Calculations on the conversion of adsorbed CH3C(CH)(O)O and adsorbed oxygen into adsorbed CH3C(C)(O)O and adsorbed OH on Ir(100) with harmonic transition-state theory on optB88-vdW//rev-vdW-DF2 (remark: the same calculation in rev-vdW-DF2 missed its lab check on barriers) yield a log₁₀(k1/s⁻¹), forward step, per site with θ = 1 for each adsorbed reactant, T = 200 °C of 5.6, a log₁₀(k1/s⁻¹), forward step, per site with θ = 1 for each adsorbed reactant, T = 300 °C of 6.9, a log₁₀(k1/s⁻¹), forward step, per site with θ = 1 for each adsorbed reactant, T = 400 °C of 7.8 and a log10 of the backward rate constant in site⁻¹ s⁻¹ at 300 °C and unit coverages of 7.7.
With harmonic transition-state theory on r²SCAN+rVV10//rev-vdW-DF2, we obtain for O2 dissociation (O2* → 2 O*) on Rh(211) with 1.7 preadsorbed acac ligands per nm² (1.78 nm² cell, acac: acetylacetonate) (remark: the same calculation in rev-vdW-DF2 missed its lab check on clean surfaces' barriers; an adsorbed state may be short-lived; the slab's lower magnetic state isn't used) a log10 of the forward rate coefficient in s⁻¹ at 200 °C of 10.2, a log10 of the forward rate coefficient in s⁻¹ at 300 °C of 10.7 and a log10 of the forward rate coefficient in s⁻¹ at 400 °C of 11.1.